Formula & Space group & measured & Functional & Result \\
\hline
BeCl2 & P3121 & - & DFT (PBEsol) & single-crystal elastic constant C33 67.27 GPa; single-crystal elastic constant C44 19.20 GPa; aggregate compressional wave velocity VP 4.358 km s⁻¹; transverse elastic wave velocity in the polycrystal 2.577 km s⁻¹; elastic-constant Debye temperature TD 310.6 K \\
Rb2O6IBr & R3m & - & DFT (PBEsol) & single-crystal elastic constant C33 31.34 GPa; single-crystal elastic constant C44 15.79 GPa; maximum phonon frequency at Γ (simulation cell) 774.5 1/cm; energy relative to the composition-weighted average of RbO3Br and RbO3I in their R3m forms 11.75 meV atom⁻¹; Poisson's ratio νH in the Hill approximation 0.223; aggregate compressional wave velocity VP 3.124 km s⁻¹ \\
HfNbCN & I41md & - & DFT (PBEsol) & single-crystal elastic constant C33 594.7 GPa; single-crystal elastic constant C44 148.8 GPa; Poisson's ratio νH in the Hill approximation 0.231; aggregate compressional wave velocity VP 7.032 km s⁻¹; transverse elastic wave velocity in the polycrystal 4.160 km s⁻¹; elastic-constant Debye temperature TD 611.5 K \\
Rb3VO8 & I-42m & - & DFT (PBEsol) & single-crystal elastic constant C33 48.36 GPa; single-crystal elastic constant C44 11.64 GPa; Poisson's ratio νH in the Hill approximation 0.303; aggregate compressional wave velocity VP 3.759 km s⁻¹; transverse elastic wave velocity in the polycrystal 1.996 km s⁻¹; elastic-constant Debye temperature TD 265.2 K \\
Ni3PdIn2 & P-6m2 & - & DFT (PBEsol) & single-crystal elastic constant C33 233.1 GPa; single-crystal elastic constant C44 37.64 GPa; direction-averaged ωp 3.668 eV; ħω_p,ab 3.894 eV; c-axis Drude plasma frequency 3.168 eV; ⟨ρλ⟩ (orientational average) 11.65 10⁻¹⁶ Ω m² \\
Ti2NbCN2 & I4/mmm & - & DFT (r2SCAN) & single-crystal elastic constant C33 649.4 GPa; single-crystal elastic constant C44 176.0 GPa; direction-averaged ωp 6.472 eV; ħω_p,ab 7.374 eV; c-axis Drude plasma frequency 4.112 eV; ⟨ρλ⟩ (orientational average) 8.338 10⁻¹⁶ Ω m² \\
D022 NbAl3 & I4/mmm & - & DFT (r2SCAN) & single-crystal elastic constant C33 292.3 GPa; single-crystal elastic constant C44 115.7 GPa; direction-averaged ωp 1.598 eV; ħω_p,ab 1.563 eV; c-axis Drude plasma frequency 1.665 eV; ⟨ρλ⟩ (orientational average) 79.50 10⁻¹⁶ Ω m² \\
zircon-type LuVO4 & I41/amd & - & DFT (PBEsol) & single-crystal elastic constant C33 316.9 GPa; single-crystal elastic constant C44 46.49 GPa; Poisson's ratio νH in the Hill approximation 0.334; aggregate compressional wave velocity VP 5.903 km s⁻¹; transverse elastic wave velocity in the polycrystal 2.946 km s⁻¹; elastic-constant Debye temperature TD 421.8 K \\
TlBiS2 (thallium bismuth disulfide) & R-3m & - & DFT (PBEsol) & single-crystal elastic constant C33 63.51 GPa; single-crystal elastic constant C44 31.83 GPa; Poisson's ratio νH in the Hill approximation 0.279; aggregate compressional wave velocity VP 3.260 km s⁻¹; transverse elastic wave velocity in the polycrystal 1.805 km s⁻¹; elastic-constant Debye temperature TD 201.8 K \\
hexagonal hafnium diboride & - & Poisson's ratio 0.12 (AlB2 type), Debye temperature 550 K & DFT-LDA & single-crystal elastic constant C33 497.0 GPa; single-crystal elastic constant C44 288.6 GPa; Poisson's ratio νH in the Hill approximation 0.140; aggregate compressional wave velocity VP 7.368 km s⁻¹; transverse elastic wave velocity in the polycrystal 4.768 km s⁻¹; elastic-constant Debye temperature TD 734.0 K \\
ScInN2 & P3m1 & - & DFT (PBEsol) & single-crystal elastic constant C33 156.7 GPa; single-crystal elastic constant C44 48.53 GPa; Poisson's ratio νH in the Hill approximation 0.349; aggregate compressional wave velocity VP 6.179 km s⁻¹; transverse elastic wave velocity in the polycrystal 2.978 km s⁻¹; elastic-constant Debye temperature TD 406.2 K \\
Ta2HfC3 & I4/mmm & - & DFT (r2SCAN) & single-crystal elastic constant C33 674.9 GPa; single-crystal elastic constant C44 200.3 GPa; direction-averaged ωp 6.908 eV; ħω_p,ab 6.761 eV; c-axis Drude plasma frequency 7.192 eV; ⟨ρλ⟩ (orientational average) 9.229 10⁻¹⁶ Ω m² \\